First-principles data

We ran r2SCAN meta-GGA on Rb$_{2}$CaHf$_{11}$N$_{16}$ (P$\bar{3}$m1, trigonal) and found that its Wulff-averaged surface energy is 0.64 J m⁻², its relative area of the most exposed facet family in the Wulff construction is 70 %, its flatness of the minimum-surface-energy crystal shape is 4.9, its elongation ratio of the Wulff shape is 1, its equilibrium crystal shape (ECS) sphericity Ψ is 0.59 and its nanoparticle formation energy (size 5 nm) is -1.600 eV/atom.
When Rh2In2Sb (P-3m1) is calculated with r2SCAN meta-GGA, the D$_{calc}$ is 9.57 g/cm3, the signed distance to the hull of all other phases (positive above) is 59 meV atom⁻¹, the cohesive energy per atom is 4.07 eV/atom and the N(E$_{F}$) is 0.27 per eV per atom.
We ran vdW-DF3-opt2 on SnGeO$_{2}$ (Pc, monoclinic) and found that its V/N is 17.8 Å³ per atom.
When YInF$_{6}$ (R$\bar{3}$, rhombohedral) is calculated with r2SCAN+rVV10, the highest hole effective mass in any crystal direction is 13.87 mₑ, the separation ΔE between the top valence band and the next lower band at the hole band edge is 0.09 eV, the minimum interband spacing to the next-higher band over near-edge electron states is 2.73 eV, the closest approach in energy of the top valence band to the next lower band around the VBM is 0.00 eV, the absolute CBM offset between spin channels is 0.00 eV and the absolute VBM offset between spin channels is 0.00 eV.
When Cs$_{4}$AuH$_{3}$ (Im$\bar{3}$m, cubic) is calculated with r2SCAN+rVV10, the D$_{calc}$ is 4.91 g/cm3, the signed distance to the hull of all other phases (positive above) is 53 meV atom⁻¹ and the cohesive energy per atom is 1.99 eV/atom.
When TaIrTe2 (P3m1) is calculated with HSE06 hybrid DFT, the computed minimum direct energy gap is 1.18 eV.
When LiCd$_{2}$InTe$_{4}$ (I$\bar{4}$2m, tetragonal) is calculated with r2SCAN+rVV10, the V/N is 33.6 Å³ per atom.
When +1%-strained In$_{2}$AsP is calculated with VASP (HSE06, coarse mesh), the radiative recombination rate constant B is 0.611 10⁻¹⁰ cm³/s, the log10 of the direct electron-electron-hole Auger recombination coefficient is -29.92 cm⁶/s and the min(ΔE$_{ΓX}$, ΔE$_{ΓL}$) is 0.984 eV.